Simulation summary

compound	system	functional	remark	Bader effective charge of aluminum in the ground state [e]	net Bader charge of the core-ionized aluminum atom, core-hole charge included [e]
amorphous Al<sub>2</sub>O<sub>3</sub> with 7.2 OH groups/nm²	surface Al atom (bonded to 4 O, and to N of the adsorbate; 1.7 Å below the adsorbate-free surface's top heavy atom) beside intact adsorbed Al(NMe2)3, surface coverage 0.90 nm⁻²	r2SCAN on r2SCAN+rVV10 geometries	one small patch, and a learned potential made the glass; the surface is metastable, as it has a lower form; at best metastable, as a reacted form is lower; a bond of the surface opens	2.50	2.89